Calculations on a C dopant on a Si site in α-quartz silicon(IV) oxide [P3₂21] (spin magnetic moments of 1 and 0 μB in charge states +1 and 0, respectively) with DD-r2SCAN yield a transition level above valence band (+1/0) of 2.67 eV and a transition level below conduction band (+1/0) of 7.91 eV.